First-principles data

Compound  Space group  System  Method  Density [g/cm³]  Cohesive energy [eV/atom]
tetragonal Ra3GeO5  I4/mcm, #140  spin-paired calculation  DFT-r2SCAN  8.17  5.11